bare Cu(100), ordered monolayer of the thiol C18H38S (R-SH → RS* + ½ H2, R = octadecyl), 5.26 molecules per nm², 2 per cell by BEEF-vdW on rev-vdW-DF2 geometries (remark: not checked against measurements) => Φ_bare 4.74 eV
WCl₆ adsorbed on OH-terminated amorphous HfO₂ (6.7 OH nm⁻²), molecular adsorbate, areal density 0.84 nm⁻² by rev-vdW-DF2//r2SCAN+rVV10 (remark: not checked against measurements; one small patch, and a learned potential made the glass; at best metastable, as a reacted form is lower in r2SCAN+rVV10; a bond of the surface opens) => E_slab+ads − E_slab − E_ads,free -1.03 eV
gaseous Ni(EtCp)2, name: bis(ethylcyclopentadienyl)nickel by binary-encounter-Bethe (BEB) theory on Hartree-Fock orbitals with an ωB97M-V threshold (remark: not checked against measurements; Hartree-Fock's electronic state may differ from DFT's) => electron-impact ionization rate constant (Maxwellian EEDF, T_e = 2 eV) 1.8e-15 m³/s, electron-impact ionization rate constant (Maxwellian EEDF, T_e = 3 eV) 9.8e-15 m³/s, electron-impact ionization rate constant (Maxwellian EEDF, T_e = 5 eV) 5.1e-14 m³/s, electron-impact ionization rate constant (Maxwellian EEDF, T_e = 10 eV) 2.4e-13 m³/s
amorphous 3:1:2 indium-gallium-zinc oxide, In atom (bonded to 6 O; 3.52 Å from the defect) at an O vacancy (charge 0; the missing O was bonded to 1 In, 1 Ga and 2 Zn; nearest metals Ga at 1.7 Å, Zn at 1.8 Å, Zn at 1.9 Å, In at 2.6 Å and Ga at 3.3 Å) by HSE06 on r2SCAN geometries (remark: such values missed their lab check, which had only other elements; a learned potential made the glass) => ¹¹⁵In C_Q 292 MHz
gaseous Al(iBu), name: isobutylaluminium by r2SCAN-D4//ωB97X-D3(BJ) (remark: this method's mean absolute error is over its lab check's limit) => vertical IE 7.12 eV
In₄AsP₃ in P-43m, No. 215, Alᵢ, ordered alloy by HSE06 => nearest-neighbour distance d_NN of Al (neighbour: P), charge +3 2.43 Å, nearest-neighbour distance d_NN of Al (neighbour: P), charge +2 2.46 Å, nearest-neighbour distance d_NN of Al (neighbour: P), charge +1 2.49 Å
Si(110) with adsorbed H covering the rest of the surface, band of the antisymmetric deformation of SiH3 bonded to Ge (2 modes per cell) at the reacting site after the step SiH4(g) → SiH3* + H* (at two bonded surface atoms (bare Ge and bare Ge)), cell area 1.3 nm² by GGA-PBEsol (remark: not checked against measurements; the product may have lower forms; rough, from few k-points) => infrared intensity per cell, sum of the two in-plane polarizations 160 km/mol
cyclic CCHCHCHCH adsorbed on the Rh(211) surface by r2SCAN+rVV10//rev-vdW-DF2 (remark: the same calculation in rev-vdW-DF2 missed its lab check; the slab's lower magnetic state isn't used) => formation energy referenced to gas-phase CH₄ and H₂ 4.54 eV
Si3≡Si• dangling bond near the HfO₂/Si(001) interface, 0.7 Å into the Si from interface 2, the lower (001) face of Si against HfO2, total charge 0, reaction: Si• + HCl → Si-Cl + H by LC-ωPBE + transition-state theory with a kT/h prefactor (remark: one path at one site in one model; the bonds that change differ from those named; the released atom ends up bonded, not free; an end point may not be fully relaxed; the products have a lower arrangement; not checked against measurements) => log10 of the backward rate constant in s⁻¹, including ZPE correction, at 125 °C -2.1, log10 of the backward rate constant in s⁻¹, including ZPE correction, at 400 °C 4.3
H₂ on the (110) surface of molybdenum precovered with 2.3 C₆H₆ species per nm², surface cell area 1.75 nm² by r2SCAN+rVV10//rev-vdW-DF2 (remark: the same calculation in rev-vdW-DF2 missed its lab check on clean surfaces; it may split as it lands; the clean surface's cell may differ in width) => change in adsorbate binding energy from the clean surface (positive = weakened, negative = strengthened) -0.03 eV
bare Co(0001), MoO2Cl2 adsorbed on a full inhibitor layer of acetylacetone (enol) (bound by Hacac → C5H7O2* + ½ H2; 2.7 per nm²), less one molecule per cell,, 1.47 nm² cell, gas at 10 Pa by transition-state theory on r2SCAN+rVV10 (remark: not checked against measurements; with estimated vibrations) => log10(θ) at adsorption-desorption equilibrium for the intact molecule, 400 °C, reactions ignored 0.0
reaction Ti(N(CH3)2)3(Cp)* → Ti(N(CH3)2)3* + (Cp)* on Si-terminated C54-TiSi2(111) by harmonic transition-state theory on RPBE//rev-vdW-DF2 (remark: the surface itself rearranges; a much lower path may exist; DFT didn't follow the whole path) => log10 of the backward rate constant in site⁻¹ s⁻¹ at 300 °C and unit coverages 2.9
amorphous InGaZnO4, O atom (bonded to 2 In and 2 Zn at 2.03 to 2.22 Å), defect-free, quenched sample 5 by r²SCAN (remark: such values missed their lab check; a learned potential made the glass) => ¹⁷O NMR quadrupolar coupling parameter C_Q 2.08 MHz, EFG asymmetry parameter η 0.82
gas-phase dissociation VO(OiPr)3⁻ → V(OiPr)3⁻ + O by ωB97M-V//ωB97X-D3(BJ) (remark: not checked against measurements) => dissociation energy at 0 K 6.61 eV
reaction Al(N(CH3)2)2(CH3O)* → Al(N(CH3)2)2* + CH3O* on Al-terminated Al3Ta(110) by harmonic transition-state theory on optB88-vdW//rev-vdW-DF2 (remark: the same calculation in rev-vdW-DF2 missed its lab check on barriers) => lg(k_fwd/s⁻¹) at 200 °C 6.2, lg(k_fwd/s⁻¹) at 300 °C 7.6, lg(k_fwd/s⁻¹) at 400 °C 8.5, log10 of the backward rate constant in site⁻¹ s⁻¹ at 300 °C and unit coverages 11.2, log10 of the fraction of gas-phase collisions with the surface that lead to reaction at 300 °C 0.0
free-standing (0001) film of 4 cation layers cut from hexagonal (P-3m1) La2O3, indices defined for lattice constants 3.9, 3.9, 6.1 Å, nothing adsorbed by r2SCAN+rVV10 (remark: this method missed its lab check) => expansion (+) or contraction (−) of the 1–2 cation layer spacing relative to bulk (numbering starts at the outermost layer, both faces averaged) 0.2 %, expansion (+) or contraction (−) of the 2–3 cation layer spacing relative to bulk (numbering starts at the outermost layer, both faces averaged) 0.1 %
dissociative electron attachment to gas-phase SnF₄(NH₃) yielding F⁻ and SnF₃(NH₃) by ωB97M-V//ωB97X-D3(BJ) (remark: not checked against measurements) => E_th (thermochemical, 0 K) 1.42 eV
Mg-Hf co-doped wurtzite Al₀.₇₅Sc₀.₂₅N with 2.08% Mg and 2.08% Hf on the cation sites, 0 GPa, Al₃₄Sc₁₂HfMgN₄₈ quasirandom supercell, single configuration, one polar domain by HSE06 (remark: not checked against measurements) => elastic stiffness C11 325 GPa, elastic stiffness C12 146 GPa, elastic stiffness C13 130 GPa, elastic stiffness C33 239 GPa, elastic stiffness C44 105 GPa
gas-phase reaction Fe(hfac)2 → Fe(hfac) + hfac, hfac: hexafluoroacetylacetonato by ωB97M-V//PBE0-D3(BJ) (remark: not checked against measurements; a ground state's spin is unsure) => BDE at 298 K 506.0 kJ/mol, G(products) − G(reactants) at 298 K and 1 bar 439 kJ/mol, G(products) − G(reactants) at 500 K and 1 bar 391 kJ/mol, G(products) − G(reactants) at 700 K and 1 bar 343 kJ/mol
CCHCHCHC adsorbed on the (110) facet of Mo₅Si₃ with Si as the terminating layer by rev-vdW-DF2 => q_Bader(ads) -3.36 e, ΔWF on adsorption, 1.01 nm² per adsorbate -0.33 eV, largest harmonic frequency of the adsorbed species 3054 cm-1
Li-Hf co-doped wurtzite GaN with 2.08% Li and 4.17% Hf on the cation sites, 0 GPa, Ga₄₅Hf₂LiN₄₈ quasirandom supercell, single configuration, one polar domain by r2SCAN+rVV10 (remark: this method missed its lab check) => piezo coefficient d33 3.5 pm/V, piezo coefficient d31 -1.7 pm/V, piezo coefficient d15 -3.3 pm/V, effective d33,f of a film clamped by its substrate, along c 2.54 pm/V
4H-SiC in P63mc, N on C's site next to a vacancy of Si, 4H polytype, charge -1, spin 1, on the hexagonal site of C and the quasi-cubic site of Si, about Cs symmetry, nucleus: Si with 4 C at 1.84 to 1.90 Å, 1.84 Å from the atom with the most spin, mean of 2 alike by HSE06 (remark: the isotropic part lacks core polarization) => Fermi-contact hyperfine coupling a for silicon-29 11.3 MHz, axial spin-dipolar term b of the ²⁹Si A-tensor (A∥ = a_iso + 2b) -0.69 MHz
amorphous SiO2 with 4.1 OH per nm², reaction [CH3O3S]* + Ru(tmm)(CO)3 → [CH3O3S]Ru(tmm)(CO)2* + CO (Ru(tmm)(CO)3 = tricarbonyl(trimethylenemethane)ruthenium) at a full inhibitor layer of methanesulfonic acid (bound by MeSO3H + OH* → CH3SO3* + H2O; 3.4 per nm²), 1.45 nm² cell, gas at 10 Pa by transition-state theory on rev-vdW-DF2//r2SCAN+rVV10 (remark: not checked against measurements; from a constrained structure, not a true saddle; one patch of a glass that a learned potential made; the slab has a lower form; with estimated vibrations) => Arrhenius activation energy at 250 °C, relative to the adsorbed state 2.32 eV, log k (base 10, k in s⁻¹) for the surface reaction from the adsorbed state at 250 °C -10.4, log10 k_r (reverse reaction, k_r in s⁻¹) at 250 °C 8.8, log10 of the reactive uptake coefficient at 250 °C -23.9
H_O in a stack of (010)-oriented m-HfO₂ between (001)-oriented TiN electrodes with an O excess of 7.5 nm⁻², distance to the outermost electrode plane 2.0 Å, interface 1, neighbours: 1 Hf, 1 Ti, sheet density 9.4×10¹³ cm⁻² by HSE06 (remark: one site in one model; the defect moves or rebonds away from this site) => Bader electrons gained by the electrode from the defect 1.63, Bader partial charge of H 0.65 e